## B2 O5 V2 (No. 14)
r2SCAN+U results
volume: 10.1 Å³/atom

## Ga3 Mn1 O6 (No. 2)
r2SCAN+U results
density: 5.58 g/cm³
energy above competing phases: 15 meV/atom

## Ag1 Bi1 F6 Tl1 (No. 65), (131) face
r²SCAN results
surface energy: 0.26 J/m2

## SiSb4 (P-3m1)
r2SCAN+rVV10 results
net magnetic moment: 0.00 μB/atom